Q: What does r2SCAN-L give for hexagonal HgO ((101̄0) biaxial strain, ε = +1.5%)?
A: The conduction-band effective mass is 1.71 m₀.

Task: estimate the PBEsol+D3(BJ) result for Mg1 O8 S2 Sr1 in No. 148.
Answer: conduction-band effective mass 0.48 m₀

Task: estimate the r²SCAN result for a nanosheet of S4 Se2 Sn3 (remark: doubtful).
Answer: conduction-band effective mass 0.36 m₀

Q: What does HSE give for orthorhombic tridymite (SiO₂) in No. 20 ([001], [100] shear strain component = +1.8%)?
A: The conduction-band effective mass is 0.57 m₀.
When SiO2 (amorphous) is measured, the electron mass is 0.5 m_e (film, tunnelling effective mass, thermally grown thin oxide, Fowler-Nordheim tunnelling).

Task: estimate the HLE17 result for K2 O7 Pb1 Ta2 in No. 139.
Answer: conduction-band effective mass 0.52 m₀

Task: estimate the r²SCAN result for Be1 Cd3 S2 Te2 in No. 160.
Answer: conduction-band effective mass 0.15 m₀

Q: What does GGA-PBEsol give for Cl6 Fr2 In1 K1 in No. 225?
A: The conduction-band effective mass is 0.48 m₀.

Q: What does SCAN+rVV10 give for Cs3 F6 Lu1 in No. 225?
A: The conduction-band effective mass is 0.46 m₀.